compound, symmetry, method, result
Zr₃Lu₄O₁₂, "P1̄, No. 2", DFT (r2SCAN), elastic constant (C11) 297 GPa; elastic constant (C12) 146 GPa; elastic constant (C13) 137 GPa; elastic constant (C22) 242 GPa; elastic constant (C23) 131 GPa; elastic constant (C33) 268 GPa
C₂H₁₃B₁₁KNO, "C2/m, No. 12", r²SCAN+rVV10, elastic constant (C44) 3.3 GPa; elastic constant (C55) 8.5 GPa; elastic constant (C66) 9.7 GPa; elastic constant (C15) -1.0 GPa; elastic constant (C25) -2.5 GPa; elastic constant (C35) -6.7 GPa
YMgPd2, Fm-3m, DFT (r2SCAN), elastic constant (C11) 130 GPa; elastic constant (C12) 78.8 GPa; elastic constant (C44) 25.0 GPa
C8H12CdCl2N6O6, P-1, r²SCAN+rVV10, elastic constant (C24) 3.1 GPa; elastic constant (C25) -0.9 GPa; elastic constant (C26) 3.1 GPa; elastic constant (C34) 2.8 GPa; elastic constant (C35) -3.5 GPa; elastic constant (C36) 3.7 GPa
Pr3Si2S8I, C2/c, DFT (r2SCAN), elastic constant (C46) -2.0 GPa
SrCu2In5, Immm, DFT (r2SCAN), elastic constant (C44) 31.0 GPa; elastic constant (C55) 25.0 GPa; elastic constant (C66) 35.7 GPa
BaMnPO₄F₂, "P2₁/c, No. 14", r²SCAN+U, elastic constant (C44) 31.9 GPa; elastic constant (C55) 38.1 GPa; elastic constant (C66) 44.2 GPa; elastic constant (C15) -36.7 GPa; elastic constant (C25) -12.2 GPa; elastic constant (C35) 4.7 GPa
Ge₂WF₈, "P1̄, No. 2", r²SCAN+U+rVV10, elastic constant (C11) 29.7 GPa; elastic constant (C12) 11.1 GPa; elastic constant (C13) 8.0 GPa; elastic constant (C22) 53.5 GPa; elastic constant (C23) 30.7 GPa; elastic constant (C33) 45.4 GPa